formula	space group	method	electronic density of states near the Fermi level (within about 0.2 eV) [states/eV per atom]
intermetallic AuCd4	I4/m, no. 87	LDA	0.369